Simulation summary

1. Ba3Cu2Zn2P4 (P-3m1, trigonal): r²SCAN elastic constant (C11) 122 GPa, elastic constant (C12) 28.0 GPa, elastic constant (C13) 39.2 GPa, elastic constant (C33) 119 GPa, elastic constant (C44) 37.9 GPa, elastic constant (C14) -4.4 GPa
2. ZnVP2O7 (P21/c, monoclinic): r2SCAN+U elastic constant (C11) 237 GPa, elastic constant (C12) 115 GPa, elastic constant (C13) 80.1 GPa, elastic constant (C22) 222 GPa, elastic constant (C23) 72.5 GPa, elastic constant (C33) 193 GPa
3. C20H6F10N2 (P-1, triclinic): r2SCAN+rVV10 elastic constant (C44) 6.5 GPa, elastic constant (C55) 10.1 GPa, elastic constant (C66) 15.9 GPa, elastic constant (C14) 6.2 GPa, elastic constant (C15) 9.1 GPa, elastic constant (C16) 10.6 GPa
4. YMg2Si2 (P4/mmm, tetragonal): r²SCAN elastic constant (C11) 138 GPa, elastic constant (C12) 43.5 GPa, elastic constant (C13) 28.7 GPa, elastic constant (C33) 194 GPa, elastic constant (C44) 35.8 GPa, elastic constant (C66) 54.6 GPa
5. Tb3ONSe2 (C2/m, monoclinic): r²SCAN elastic constant (C44) 57.1 GPa, elastic constant (C55) 29.0 GPa, elastic constant (C66) 52.8 GPa, elastic constant (C15) 11.2 GPa, elastic constant (C25) 8.1 GPa, elastic constant (C35) 22.5 GPa
6. Y2AgC (R-3m, rhombohedral): r²SCAN elastic constant (C11) 144 GPa, elastic constant (C12) 44.2 GPa, elastic constant (C13) 51.4 GPa, elastic constant (C33) 97.2 GPa, elastic constant (C44) 34.3 GPa, elastic constant (C14) 11.8 GPa
7. Sr2Cr3O8 (P-1, triclinic): r2SCAN+U elastic constant (C11) 242 GPa, elastic constant (C12) 110 GPa, elastic constant (C13) 82.4 GPa, elastic constant (C22) 219 GPa, elastic constant (C23) 75.9 GPa, elastic constant (C33) 204 GPa
8. Y2CuGe2 (C2/m, monoclinic): r²SCAN elastic constant (C44) 71.2 GPa, elastic constant (C55) 49.3 GPa, elastic constant (C66) 66.1 GPa, elastic constant (C15) -13.8 GPa, elastic constant (C25) 13.0 GPa, elastic constant (C35) 3.8 GPa
9. Mn2Pd8Sn (C2/m, monoclinic): r²SCAN elastic constant (C44) 71.5 GPa, elastic constant (C55) 35.3 GPa, elastic constant (C66) 72.5 GPa, elastic constant (C15) -20.8 GPa, elastic constant (C25) 0.9 GPa, elastic constant (C35) 15.1 GPa
10. SrMgCoF6 (P-31c, trigonal): r2SCAN+U elastic constant (C11) 120 GPa, elastic constant (C12) 62.4 GPa, elastic constant (C13) 57.9 GPa, elastic constant (C33) 86.7 GPa, elastic constant (C44) 41.7 GPa, elastic constant (C15) 13.4 GPa
11. Hf3ZrO8 (P1, triclinic): r²SCAN elastic constant (C24) 1.5 GPa, elastic constant (C25) 0.3 GPa, elastic constant (C26) 2.7 GPa, elastic constant (C34) -0.8 GPa, elastic constant (C35) 0.1 GPa, elastic constant (C36) 0.1 GPa
12. FeB-type TiSi: r²SCAN elastic constant (C11) 234 GPa, elastic constant (C12) 114 GPa, elastic constant (C13) 82.5 GPa, elastic constant (C22) 291 GPa, elastic constant (C23) 78.9 GPa, elastic constant (C33) 326 GPa
13. SrTeO4 (I41/a, tetragonal): r²SCAN elastic constant (C11) 130 GPa, elastic constant (C12) 66.0 GPa, elastic constant (C13) 43.4 GPa, elastic constant (C33) 108 GPa, elastic constant (C44) 34.5 GPa, elastic constant (C66) 50.2 GPa
14. wolframite-type ScTaO4: r²SCAN elastic constant (C11) 293 GPa, elastic constant (C12) 157 GPa, elastic constant (C13) 158 GPa, elastic constant (C22) 265 GPa, elastic constant (C23) 105 GPa, elastic constant (C33) 326 GPa
15. NbPt4Zn3 (P4/mmm, tetragonal): r²SCAN elastic constant (C11) 355 GPa, elastic constant (C12) 108 GPa, elastic constant (C13) 168 GPa, elastic constant (C33) 261 GPa, elastic constant (C44) 98.4 GPa, elastic constant (C66) 63.0 GPa
16. Mg2Pt2Ge (C2/c, monoclinic): r²SCAN elastic constant (C46) 9.5 GPa